gas-phase dissociative electron attachment e⁻ + Mo(O)EtCl → MoOCl + C2H5⁻ | CCSD(T)//ωB97X-D3(BJ) (remark: not checked against measurements; some of this molecule's thresholds have a large triples correction; a ground state's spin is unsure) | 0 K thermochemical threshold energy: 2.92 eV